Simulation summary

* Ag$_{2}$SbPS$_{6}$ (No. 8): PET-MAD-S 1.6 (machine-learned potential) (remark: doubtful: the cell and its end members may not have kept one structure) energy of mixing from AgPS3 and AgSbS3 in the C2/m structure 8.549 meV/atom